Simulation summary

| compound | space group | system | theory | γ_surf [J/m²] |
|---|---|---|---|---|
| BaScAuS3 | Cmcm | (110) surface, 11.3 Å film | PET-MAD-S 1.6 (machine-learned potential) | 0.49 |